DFT results

With transition-state theory on r2SCAN+rVV10 (no better than guessing on published processes), we obtain for the initial uptake of tetrakis(dimethylamido)hafnium after the inhibitor acetylacetone (enol) (100 Pa; a layer with a one-molecule gap in each cell wherever it stays) on bare W(110) versus AlN(0001), with NH2 on three in four of the top Al atoms and NH3 on the rest (precursor at 10 Pa) (remark: this method missed its lab check on sticking probabilities; first steps on ideal surfaces, not a film's selectivity; this approach missed its lab check on selectivity; uptake on W(110) is rough) a log10 of the ratio of the uptake rate on W(110) to that on AlN at 150 °C of 4.8, a log10 of the ratio of the uptake rate on W(110) to that on AlN at 250 °C of 3.4 and a log10 of the ratio of the uptake rate on W(110) to that on AlN at 350 °C of 2.5.